According to DFT-PBEsol, ordered Ta₀.₆₂₅Nb₀.₃₇₅ (P4/mmm, no. 123) has an atomic volume of 17.6 Å^3/atom.